Calculated properties

According to RPA@PBEsol, TiNbMoCo (space group F-43m) (remark: doubtful: it includes the strain energy of another functional's geometry) has a formation energy of -0.15 eV/atom.

At the DFT-LDA level, Nb₂MgB₆ (space group P6/mmm, #191) shows a formation energy of -0.65 eV/atom.

At the PET-MAD-S 1.6 (machine-learned potential) level, LaCN₂F (space group P2₁/m, #11) shows a formation energy of -1.93 eV/atom.

According to DFT-LDA, Ba2TiSnO6 (space group Fm-3m) has a formation energy of -3.04 eV/atom.

According to DFT (PBEsol), ordered Sn₀.₁₂₅Ge₀.₂₅Si₀.₆₂₅ (space group I4̄2m, #121) has a formation energy of 0.06 eV/atom.

According to DFT (PBEsol), Al₆GaP₄As₃ (space group R3m, #160) has a formation energy of -0.48 eV/atom.

According to HSE06 hybrid DFT, GaCo₂Ge (space group Fm3̄m, #225) has a formation energy of -0.08 eV/atom.

According to DFT (PBEsol), AgNaS (space group F4̄3m, #216) has a formation energy of -0.54 eV/atom.